Simulation summary

[DFT-r2SCAN] 2H-AlN, interstitial nitrogen, charge -1, atom: Al with 4 N at 1.75 to 1.90 Å, 1.7 Å from the defect: ground-state q_Bader(Al) = 2.38 e, defect-induced change in the Bader charge on aluminum = -0.02 e
[DFT-r2SCAN] α-Al2O3 (R-3c), Ga on Al's site, charge 0: Bader charge of one Al atom 3.5 Å from the defect center = 2.52 e, O Bader charge averaged over 3 atoms located 5.0 Å from the center of the defect = -1.68 e
[r2SCAN on r2SCAN+rVV10 geometries] clean NiAl(110) surface, surface Al atom (bonded to 6 Ni and 3 Al, and to Cl and Mo of the adsorbate; 0.1 Å above the adsorbate-free surface's top heavy atom) beside reacted MoOCl4 (split into Cl3MoO (on Al and Ni) and Cl (on Al and Ni)), coverage 1.08 × 10¹⁴ cm⁻² (remark: other products may be lower): ground-state partial charge on Al from Bader analysis = 1.77 e, Bader atomic charge q(Al) in the core-hole final state, hole charge counted = 0.29 e
[r2SCAN on r2SCAN+rVV10 geometries] clean RuAl(110) surface, surface Al atom (bonded to 6 Ru and 3 Al, and to O of the adsorbate; level with the adsorbate-free surface's top heavy atom) beside intact adsorbed OH, coverage 1.00 × 10¹⁴ cm⁻²: ground-state partial charge on Al from Bader analysis = 1.99 e, Bader atomic charge q(Al) in the core-hole final state, hole charge counted = 0.82 e